SnPd2Ti, thin film exposing the (110) face, thickness: approx. 9 Å / rev-vdW-DF2 / calculated band gap Eg: 0.00 eV
Pt4NiU (F-43m) / HSE / calculated band gap Eg: 0.00 eV
TlPbCsCl6 (P312), (11-20) slab, 14.4 Å thin film / HSE / calculated band gap Eg: 3.21 eV
TlHF2 (C2/m) / HSE / calculated band gap Eg: 4.77 eV
Ruddlesden–Popper V2Sr3O7 (I4/mmm) / HSEsol / calculated band gap Eg: 0.00 eV
Ni5ZrB2 (Immm), (100) slab, 6.7 Å thin film / HSE / calculated band gap Eg: 0.00 eV
NiRh8 (I4/mmm), (110) slab, 11.3 Å thin film / HSE / calculated band gap Eg: 0.00 eV
SnInAu2 (Pmmn), (100) slab, 6.4 Å thin film / HSE / calculated band gap Eg: 0.00 eV
YNiGe2 (Cmcm), (001) surface, 8.3 Å film / HSE / calculated band gap Eg: 0.00 eV
Mo4Nb (I4/m), (110) slab, 15.0 Å thin film / HISS / calculated band gap Eg: 0.00 eV
Al4Pd5Mg (P4/mmm), (101) slab, 8.9 Å thin film / MS-PBEl / calculated band gap Eg: 0.00 eV
AuCuO2 (P63/mmc) / HISS / calculated band gap Eg: 0.00 eV
Ni5Pd2Pt2 (C2/m), (100) slab, 15.6 Å thin film / N12 / calculated band gap Eg: 0.00 eV
AgAu3 (P63/mmc), (0001) slab, 7.2 Å thin film / HSE / calculated band gap Eg: 0.00 eV
TaMg2N3 (C2/m) / HISS+SOC / calculated band gap Eg: 2.65 eV
GaAlY4Ca2O2 (I4/mmm) / HSE / calculated band gap Eg: 0.00 eV
HgCd2Zn3Te6 (Cm) / evGW0@r2SCAN / calculated band gap Eg: 1.57 eV
Ga5AgCa6 (Cmmm), (010) slab, 23.0 Å thin film / HSEsol / calculated band gap Eg: 0.00 eV
CoLiNa2H6 (P-3m1), (11-20) slab, 10.0 Å thin film / HSE / calculated band gap Eg: 3.79 eV
MgLiBN2 (I-4m2), (100) slab, 3.8 Å thin film / HSE / calculated band gap Eg: 3.59 eV
TiV3C2P2 (P3m1), (11-20) surface, 4.6 Å film / HSEsol / calculated band gap Eg: 0.00 eV
Ni3Pt4Ta2 (C2/m), (001) slab, 7.5 Å thin film / SG4 / calculated band gap Eg: 0.00 eV
CaZnIn4 (Cmcm), (110) surface, 4.3 Å film / r²SCAN / calculated band gap Eg: 0.00 eV
In2AlP3 (Cmc21), (110) surface, 11.9 Å film / HSE / calculated band gap Eg: 2.37 eV